We ran PET-OMat-S+D3(BJ) (machine-learned potential) on Ga$_4$SSe$_2$Te (P3m1) and found that its elastic tensor component C$_{44}$ is 10.85 GPa and its Hill-averaged Poisson ratio is 0.203.